Calculated properties

r2SCAN+rVV10 run on β-Si3N4(0001) bearing 6.0 NH2 groups and 6.0 NH groups per nm², reaction N-H* + Sn(NMe2)4 → N-Sn(NMe2)3* + HNMe2 (first ligand exchange), 1.50 nm² cell finished: r(Sn-N), bond formed, in the product geometry = 2.02 Å